Computed values

Within optB88-vdW, a freestanding sheet of MoSSe (P-3m1) (4 ML) is found to have an EA of 4.84 eV.
Within PBE+D3(BJ), a sheet of Sb2Se3 (Pnma) (1 layer) is found to have an EA of 4.35 eV. As measured, Sb2Se3 (Pnma) has an electron affinity of 4.15 eV.
a (001)-oriented MgO surface (Fm-3m) (10.5 Å slab) was studied in DFT (PBEsol), where its EA equals 1.61 eV. When MgO (Fm-3m) is measured, the electron affinity is 1 eV.
Within r2SCAN meta-GGA, a (010)-oriented BaPI surface (Cc) (7.6 Å slab) (remark: doubtful: the cells may differ in a second way, such as a distortion that only some of them made, so their differences needn't come from the stated change) is found to have an EA of 3.88 eV.
A freestanding sheet of InGaSe2 (R3m) (4 ML) was studied in DFT-LDA (remark: doubtful), where its EA equals 4.48 eV.
a (110)-oriented rock-salt LiI surface (17.0 Å slab) was studied in PBEsol+D3, where its EA equals 1.70 eV. Experimentally, LiI (Fm-3m) has an electron affinity of 1.4 eV.
The (001) surface of HfSe2 (P21/c) (6.6 Å film) was studied in RPBE, where its EA equals 4.55 eV.
Within HSE06@PBE, the (111) surface of vacancy-ordered double perovskite Cs2SnCl6 (Fm-3m) (6.2 Å film) is found to have an EA of 3.66 eV.
a (100)-oriented tetragonal ZrO2 surface (8.9 Å slab) was studied in DFT (PBEsol), where its EA equals 2.06 eV. Experimentally, ZrO2 (phase not stated) has an electron affinity of 2.5 eV.
A freestanding sheet of ScGe2SbSe5 (P3m1) (1L nanosheet) was studied in rev-vdW-DF2 (remark: doubtful), where its EA equals 4.33 eV.
a (100)-oriented Pb5S4Se surface (C2/m) (6.2 Å slab) was studied in DFT (PBE), where its EA equals 3.94 eV.
a (11-20)-oriented wurtzite AlP surface (P63mc) (9.7 Å slab) was studied in DFT (PBEsol), where its EA equals 4.00 eV.
Within PBE+D3(BJ), a sheet of Sb4Se3Te3 (Pm) (2 layers) (remark: doubtful: the k-points may have missed a band edge, or a crossing of bands) is found to have an EA of 4.01 eV.
A freestanding sheet of PbBr2 (Pnma) (1L nanosheet) was studied in rev-vdW-DF2, where its EA equals 4.40 eV.
a (100)-oriented tetragonal SrTiO3 surface (8.3 Å slab) was studied in r2SCAN meta-GGA, where its EA equals 3.56 eV. In experiments on SrTiO3 (Pm-3m), the electron affinity is 3.9 eV.
Within DFT (PBEsol), a (11-20)-oriented GeSi3 surface (R3m) (hydrogen-terminated film, 9.7 Å thick) is found to have an EA of 3.65 eV.